(10-10)-oriented ReMgN2 surface (P63/mmc) / DFT (r2SCAN) / surface formation energy: 0.59 J/m^2
spinel In5AgS8 / DFT (r2SCAN) / enthalpy of formation: -0.72 eV atom⁻¹
AlGeS3 (R-3) / optB86b-vdW / density ρ: 3.27 g/cm³ / signed distance to the hull of all other phases (positive above): 44 meV atom⁻¹
Mo6Zn7Ca5O30 (P1) / DFT (r2SCAN) / volume per atom: 12.8 Å³/atom
Ir4ReScCsGe2 (P4/mmm) / DFT (r2SCAN) / enthalpy of formation: -0.35 eV atom⁻¹
Ga2InTe3 (C2/m) / hybrid DFT (HSE06) / calculated smallest direct gap: 1.63 eV
AlBeNaTe3 (Cc) / r2SCAN+rVV10 / bulk modulus: 38 GPa
(100)-oriented MgBa4TeO8 surface (Cmmm) / r2SCAN+rVV10 / E_vac − E_VBM (semilocal DFT): 3.43 eV / electron affinity χ from a semilocal functional: 0.48 eV
La2Ni2S (R-3m) / DFT-PBEsol / density ρ: 6.68 g/cm³ / signed distance to the hull of all other phases (positive above): 69 meV atom⁻¹ / DOS(E_F): 0.93 per eV per atom
HfCaSb2 (R-3m) / DFT (r2SCAN) / enthalpy of formation: -0.91 eV atom⁻¹
Al15MgCu5Li12Se7S25 (P1) / hybrid DFT (HSE06) / calculated band-gap energy: 3.97 eV
(001)-oriented WMg3O6 surface (I4/mmm) / HSE06, as a correction to r2SCAN+rVV10 / IP_HSE06: 9.02 eV / HSE06 electron affinity of the most stable surface: 7.59 eV
ScAsO3 (R-3) / DFT (r2SCAN) / enthalpy of formation: -2.52 eV atom⁻¹
Sr2Zr3O8 (C2/m) / DFT (r2SCAN) / enthalpy of formation: -3.57 eV atom⁻¹
LaPaO4 (R-3m), (01-12) surface / DFT (r2SCAN) / E_vac − E_VBM (semilocal DFT): 6.41 eV / electron affinity χ from a semilocal functional: 2.77 eV
(2-1-12)-oriented ordered TaGe1.5Si0.5 surface (P3112) / DFT (r2SCAN) / workfunction: 4.37 eV
AlNi5Co4 (Cmmm) / DFT (r2SCAN) / mean formation energy of a set of vacancies: 1.54 eV
K6PdAs2 (R-3m) / r2SCAN+rVV10 / enthalpy of formation: -0.42 eV atom⁻¹
CsLi17VSb5S24 (P1) / r2SCAN+rVV10 / density ρ: 2.58 g/cm³ / signed distance to the hull of all other phases (positive above): 37 meV atom⁻¹ / cohesive energy per atom: 3.53 eV atom⁻¹
Pt9Ni20 (P-3) / DFT (r2SCAN) / density ρ: 13.84 g/cm³ / signed distance to the hull of all other phases (positive above): 130 meV atom⁻¹ / cohesive energy per atom: 4.94 eV atom⁻¹ / DOS(E_F): 1.20 per eV per atom
(210)-oriented GaPt2O6 surface (P42/mnm) / DFT-PBEsol / surface formation energy: 1.66 J/m^2
Sr2P2Se6 (P21/c), Si_P defect / the study of a defect (r2SCAN, against HSE06's band edges, with one trapped carrier's self-interaction removed) / defect formation energy for a midgap Fermi level, minimized over the allowed atomic chemical potentials: -0.16 eV
AlPtY (Pnma) / DFT (r2SCAN) / volume per atom: 19.6 Å³/atom
(101)-oriented Ag32Li8IF39 surface (P4) / DFT (r2SCAN) / surface formation energy: 0.42 J/m^2
pseudowollastonite-type strontium metasilicate / derived from the study of a defect (r2SCAN, against HSE06's band edges), and from the study of self-trapping (r2SCAN, with the carrier's self-interaction removed) / energy change on substituting a proton for a hole: -1.19 eV
Pb2SiO5 (C2/c) / DFT (r2SCAN) / total magnetic moment per atom: 0.00 μB per atom
Zr2Hf4N5 (C2/m) / DFT-PBEsol / enthalpy of formation: -1.76 eV atom⁻¹
rhombohedral aluminum carbide / DFT (r2SCAN) / elastic shear modulus: 124 GPa / Young's modulus: 300 GPa
RuNiW2 (I4/mmm) / DFT (r2SCAN) / elastic shear modulus: 136 GPa / Young's modulus: 355 GPa
Ta4Cu2O11 (C2221) / hybrid DFT (HSE06) / total magnetic moment per atom: 0.00 μB per atom
BeBaTe2 (I-42d) / DFT (r2SCAN) / bulk modulus: 37 GPa
ordered Cs0.5Li0.5GaTeS (P-1) / r2SCAN+rVV10 / calculated smallest direct gap: 1.92 eV